Calculated properties

Formula; Symmetry; System; Theory; Remark; Result
O_i in a-InGaZnO4 (quench rate 270 K/ps); -; at a site where it rests at charge 0 as a peroxide ion, with O bonded to Ga at 2.10 Å, In at 2.19 Å, Ga at 2.28 Å, and O bonded to In at 2.22 Å, In at 2.24 Å; DD-PBE0; "a learned potential made the glass; not checked against measurements, and a related check on crystals missed; a single hole may be bound too weakly; one site in one model; includes a lasting rearrangement of the glass"; "(0/−1) CTL below the CBM 1.34 eV; (−1/−2) CTL below the CBM 1.80 eV; (0/−1) CTL above the VBM 2.23 eV; (−1/−2) CTL above the VBM 1.78 eV"
Si-terminated IrSi(011) slab (axes b < a < c) carrying adsorbed SiH2I; -; -; rev-vdW-DF2; "this method missed its lab check; some starts fell apart, so it may be short-lived"; formation energy E_f with respect to gaseous SiH4, HI and H2 -2.59 eV
adsorbate-free Ir (111) facet; -; "surface Ir atom (bonded to 9 Ir, and to Cl of the adsorbate; level with the adsorbate-free surface's top heavy atom; one of 3 alike) beside reacted HCl (split into Cl (on Ir) and H (on Ir)), surface coverage 0.98 nm⁻²"; r²SCAN ΔSCF on r²SCAN+rVV10 geometries; other products may be lower; "Ir 4f7/2 core-electron binding energy (CEBE) from EF on a scale anchored to one measured line 60.45 eV; Ir 4f7/2 binding energy shift relative to the substrate peak -0.36 eV; initial-state term of ΔEB(Ir 4f7/2) relative to the substrate line -0.36 eV; relaxation contribution to the Ir 4f7/2 chemical shift with respect to the substrate peak 0.00 eV"
polar Pca2₁ phase of Hf0.5Zr0.5O2 with 18.8 cat.% Er and compensating vacancies on 4.69% of O sites; -; zero stress, single Hf13Zr13Er6O61 SQS, single domain, axis 1 ∥ long axis, axis 3 ∥ P (fluorite reference); HSE06; "not checked against measurements; the polar phase is strongly distorted; a more distorted form of the stress-free polar phase is lower"; "piezoelectric strain coefficient d31 0.0 pm/V; piezoelectric strain coefficient d32 -1.6 pm/V; piezoelectric strain coefficient d15 1.3 pm/V; piezoelectric strain coefficient d24 9.3 pm/V"
reaction Al(C2H5)2(EtCp)* → Al(C2H5)(EtCp)* + C2H5* on Al/Ir-terminated IrAl(110); -; -; RPBE//rev-vdW-DF2; -; "activation energy (Ea) relative to the adsorbed reactant state 0.47 eV; transition-state energy relative to the gas-phase reactant -0.49 eV"
3C-SiC; No. 216; O-vacancy pair (O_C–V_C), 3C polytype, charge +1, spin 1/2, about Cs symmetry, nucleus: Si with 4 C at 1.88 to 1.89 Å, 3.05 Å from the atom with the most spin, mean of 2 alike; HSE06; the isotropic part lacks core polarization; "eigenvalue of A(²⁹Si) closest to zero -13.8 MHz; intermediate-magnitude principal value of the ²⁹Si hyperfine tensor -14.3 MHz; largest-magnitude principal value of the ²⁹Si hyperfine tensor -21.2 MHz"
Mo2N; No. 141; -; r2SCAN; -; bulk DOS at the Fermi level 0.662 states/(eV atom)
hydroxylated monoclinic HfO2(-111), with 2.3 terminal OH and 2.3 bridging OH per nm²; -; "reaction Hf(NMe2)4 → HfC6H18N3* + C2H6N(H)* (in which the surface's O-H bond parts, with what it took from the surface in brackets; Hf(NMe2)4 = tetrakis(dimethylamido)hafnium), 1.31 nm² cell"; r²SCAN+rVV10; -; "Bader net atomic charge of the reacting O at the saddle point -1.34 e; Bader net atomic charge of the reacting H at the saddle point 0.58 e; Bader net atomic charge of the reacting Hf at the saddle point 2.49 e; Bader net atomic charge of the reacting N at the saddle point -1.24 e"
Al2O3 on 4H-SiC(0001); -; "Al atom (bonded to 5 O at 1.79 to 2.15 Å; 2.0 Å into the amorphous Al2O3 from the interface at the Si face (0001) of 4H-SiC) in a stack"; r²SCAN ΔSCF on HSE06 geometries; "atoms' shifts narrowly missed their lab check; one small model of the interface; the frozen core made Al's shifts 12% off in test molecules"; Al 2p core-electron binding energy shift (ΔCEBE), with the a-Al2O3 interior average set to zero -0.63 eV
gaseous RhCp(CO)(NMe3)⁺; -; doublet, cation of: carbonyl(cyclopentadienyl)(trimethylamine)rhodium; ωB97X-D3(BJ); -; "shortest distance from the central rhodium atom to a ligand carbon atom 1.926 angstrom; max. central atom-ligand distance d(Rh-C) 2.251 angstrom; Rh–N interatomic distance 2.144 angstrom; C–Rh–Cp(centroid) angle 128 °; angle between the Rh–C and Rh–N bonds 95 °; θ(Cp-Rh-N) 135 °"
aqueous half-reaction [Fe(OH)3(H2O)3] + H⁺ + e⁻ ⇌ [Fe(OH)2(H2O)3] + H2O; -; -; ωB97M-V/C-PCM//B3LYP-D4 with no outer waters; the same calculation in ωB97M-V/SMD missed its lab check; standard electrode potential relative to the standard hydrogen electrode (SHE) 0.80 V
(0001) face of beta-Si3N4 bearing 6.0 NH2 and 6.0 NH species per square nanometre; -; "C atom (in C2H7AlN; bonded to 3 H and C) of the adsorbed product of the step N-AlEt2* + NH3 → N-AlEt(NH2)* + C2H6 (earlier: AlEt3 monomer binds at N-H and loses Et as C2H6), surface coverage 0.67 nm⁻²"; r²SCAN on r²SCAN+rVV10 geometries; the product may have lower forms; "ground-state Bader charge of C -0.04 e; Q_Bader of C (final state, incl. core-hole charge) -1.08 e; extra electrons in the adsorbate's Bader volumes with the core hole relative to the ground state (overestimate of charge transfer) 0.11"
amorphous Al2O3; -; one He atom, at one cell's bottleneck, in a ring of 4 Al and 4 O atoms, centred 1.91 Å from the nearest atom of the undisturbed glass, closest contact He to O 2.05 Å; rev-vdW-DF2 on r²SCAN+rVV10 geometries; "not checked against measurements; a learned potential made the glass"; "activation energy for permeation, from the gas phase to the top of the easiest path through the glass 1.61 eV; Ea for diffusion (highest transition state on the easiest route through the glass vs. the most stable site) 1.44 eV"
zinc-blende-type AlN alloyed with Zn and Ta at cation fractions of 16.7% and 8.33%, respectively; -; σ = 0, single SQS configuration, Al36Zn8Ta4N48; r²SCAN+rVV10; -; "effective CN of Al 3.9; mean bond distance of Al to its bonded neighbours 1.891 angstrom; effective CN of Ta 3.9; mean bond distance of Ta to its bonded neighbours 1.939 angstrom; effective CN of Zn 3.7; mean bond distance of Zn to its bonded neighbours 2.015 angstrom"
HfSiO4; I41/amd; vacancy of O next to a vacancy of O, charge -1, spin 1/2, about C1 symmetry, nucleus: Hf with 6 O at 2.13 to 2.58 Å, with the most spin; r²SCAN on HSE06 geometries; this charge is never the stable one; atomic spin population (Voronoi partitioning) 0.315 electrons
gaseous Si(NHtBu); -; name: (tert-butylamido)silicon; binary-encounter-Bethe (BEB) theory on Hartree-Fock orbitals with an ωB97M-V threshold; not checked against measurements; "Maxwell-averaged electron ionisation rate coefficient ⟨σv⟩ at Te = 2 eV 1.5e-15 m³/s; Maxwell-averaged electron ionisation rate coefficient ⟨σv⟩ at Te = 3 eV 7e-15 m³/s; Maxwell-averaged electron ionisation rate coefficient ⟨σv⟩ at Te = 5 eV 3.1e-14 m³/s; Maxwell-averaged electron ionisation rate coefficient ⟨σv⟩ at Te = 10 eV 1.3e-13 m³/s"
amorphous In-Ga-Zn oxide (In:Ga:Zn = 4:2:3); -; "In atom (bonded to 5 O; to 6 O without the defect; 2.18 Å from the defect) at an O vacancy holding one H (charge -1; as H on metal; the missing O was bonded to 3 In and 1 Zn; nearest metals In at 1.9 Å, In at 2.2 Å, In at 2.2 Å, In at 2.4 Å and Zn at 2.9 Å)"; HSE06 on r²SCAN geometries; "such values missed their lab check, which had only other elements; a learned potential made the glass; it may ionize in a larger cell; metals trap two of the electrons, and in HSE06 such forms are almost never as stable as charge +1"; ¹¹⁵In quadrupolar coupling constant C_Q 204 MHz
bare (110) face of copper; -; (dimethylamino)trimethylsilane adsorbed, in-plane cell area 1.08 nm², pressure of the gas 10 Pa; transition-state theory on optB88-vdW//r²SCAN+rVV10; not checked against measurements; log10 of the equilibrium fractional coverage of the molecular (non-dissociated) precursor state at 250 °C, ignoring its reactions -4.4
borophosphosilicate glass (BPSG) with 3 B and 2 P atoms per 14 Si atoms (Si28B6P4O75 cell); -; reaction B-O + H2O → B-OH + H-O of one molecule with one B-O bond, in the product state for a representative 1.38 Å B–O bond, attacked B coordinated by 3 O, leaving O by 1 B and 1 P at 142° to the bond; r²SCAN+rVV10; the glass is a bond-switching model; "interatomic distance from the attacked B center to the leaving-group O 2.84 angstrom; distance of the molecule's oxygen atom from the attacked boron atom 1.37 angstrom; distance between the O of the molecule and the transferred H 3.94 angstrom; r(leaving O···transferred H) 0.98 angstrom"
O_S in free-standing monolayer 1T-ZrS2; -; -; r²SCAN+rVV10; such values missed their lab check; "(+2/0) CTL above the VBM -0.52 eV; (+2/0) CTL below the CBM 2.06 eV; defect level ε(+2/0) with respect to the vacuum level -7.32 eV"
Si; No. 227; nitrogen impurity on a silicon site at a pure-edge Lomer dislocation, Burgers vector 1/2⟨110⟩, line along ⟨110⟩, glide plane (001), core structure: 5/7 ring, one defect per 15.4 Å of line; HSE06 on r²SCAN geometries; "not checked against measurements; the crystal between the cell's cores is strongly sheared"; "stable q (core site, EF − EV = Eg/2) 1 e; most stable charge state in the bulk with the Fermi level at mid-gap 0.00 e; Fermi level above the bulk VBM at which the defect in the bulk changes between charge states +1 and 0 0.45 eV; Fermi level above the bulk VBM at which the defect in the bulk changes between charge states 0 and -1 0.94 eV"
first intermediate in the aqueous cleavage of the Si-Si bond of SiH2(OH)-SiH2SiH3 (a cluster model of silicon) by HF2⁻; -; "3 further explicit waters, etchant at 1 mol/L, associative path; at this point: adduct"; B3LYP-D4/C-PCM; -; "Si–Si(leaving group) distance 2.359 angstrom; internuclear separation R(Si–F) of the new bond 1.777 angstrom; angle subtended at the central atom by the added group and the leaving group 89 °"
methylated a-SiO2 slab modeling SiOCH, bearing 2.8 Si-CH3 groups and 1.4 OH groups per nm²; -; reaction O-H* + AlMe2(OiPr) → O-AlMe2* + iPrOH (AlMe2(OiPr) = isopropoxodimethylaluminium), in-plane cell area 1.45 nm², pressure of the gas 10 Pa; transition-state theory on r²SCAN+rVV10; "this method missed its lab check on sticking probabilities; an upper limit; no saddle was found; one patch of a glass that a learned potential made; the slab may have a lower form"; log10 γ (γ = reaction probability per collision) at 250 °C 0.0
the reaction AlH(N(CH3)3)* → Al(N(CH3)3)* + H* on Al/Co-terminated CoAl(110); -; -; optB88-vdW//rev-vdW-DF2; the same calculation in rev-vdW-DF2 missed its lab check; activation energy (Ea) relative to the adsorbed reactant state 0.04 eV
reaction MoHCp(CO)3* + O* → MoH(CO)3* + cyclo[CH(O)CHCHCHCH]* on Mo(110); -; -; optB88-vdW//rev-vdW-DF2; "the same calculation in rev-vdW-DF2 missed its lab check; only an estimate, as no saddle converged"; activation energy relative to the separately adsorbed reactants 3.14 eV
polar Pca2₁ phase of HfO2 with 6.25 cat.% Yb and compensating vacancies on 1.56% of O sites; -; zero stress, single Hf30Yb2O63 SQS, single domain, axis 1 ∥ long axis, axis 3 ∥ P (fluorite reference); r²SCAN+rVV10; not checked against measurements; "piezoelectric strain coefficient d33 -2.0 pm/V; piezoelectric strain coefficient d31 -1.9 pm/V; piezoelectric strain coefficient d32 -2.0 pm/V; piezoelectric strain coefficient d15 -2.0 pm/V; piezoelectric strain coefficient d24 6.6 pm/V; effective thin-film piezoelectric constant d33,f, clamped in plane, along c -3.27 pm/V"
the aqueous cleavage of the Si-Si bond of Si(SiH3)2(OH)-SiH3 (a cluster model of silicon) by water (helped by NH3); -; 3 further explicit waters, etchant at 1 mol/L, associative path; ωB97M-V/SMD//B3LYP-D4; "this method missed its lab check; rough, as its top isn't a saddle"; "Gibbs free energy barrier at 25 °C (largest rise from the reactants or any preceding minimum) 73.0 kJ mol⁻¹; per-bond log10 TST rate (rate in s⁻¹) for 1 M etchant at T = 25 °C 0.0; dilute-limit log k at 25 °C (k = second-order Eyring rate constant per bond in M⁻¹ s⁻¹) 0.0"
fragmentation of adsorbed SiH3SiH into SiH3 and SiH adspecies on Si-terminated CoSi2(111); -; -; harmonic transition-state theory on rev-vdW-DF2; "this method missed its lab check on barriers; an earlier saddle may be higher"; "log10 k_fwd (s⁻¹) at 200 °C 7.8; log10 k_fwd (s⁻¹) at 300 °C 8.5; log10 k_fwd (s⁻¹) at 400 °C 9.0; base-10 logarithm of the per-site reverse rate constant in s⁻¹ at 300 °C and unit coverages 3.6"
free-standing (110) slab of monoclinic (P21/c) ZrO2 with 8 cation layers; -; biaxially strained by +1.5%, no adsorbates; HSE06 on r²SCAN+rVV10 geometries; "not checked against measurements; the k-mesh can miss a band edge"; depth of the bulk conduction band minimum below the mean vacuum level of the two faces 1.51 eV
single Li interstitial in silicon-rich amorphous SiN:H with 13% H content; -; q = +1, cell-to-cell mean; r²SCAN+rVV10 on r²SCAN geometries; "not checked against measurements; the glass is a bond-switching model"; Em for migration 10 Å away from the lowest-energy site 1.51 eV
CH4 adsorbed on the Al/Ni-terminated NiAl(110) surface; -; -; r²SCAN+rVV10//rev-vdW-DF2; the same calculation in rev-vdW-DF2 missed its lab check; adsorbate binding energy (negative = attractive) -0.12 eV
gas-phase reaction MoO2Br2 + Si(NH2)(OSiH3)3 → MoO(NHSi(OSiH3)3)(OH)Br2; -; "second reactant: a molecular model of an amino group on oxide; surface modeled: silicon oxynitride"; ωB97M-V//ωB97X-D3(BJ); another of the model's groups binds in the highest saddle, which may lie too low; "Eckart tunneling correction factor for the highest transition state at 100 °C 3.1; Eckart tunneling correction factor for the highest transition state at 200 °C 1.9; Eckart tunneling correction factor for the highest transition state at 300 °C 1.5; Eckart tunneling correction factor for the highest transition state at 400 °C 1.4"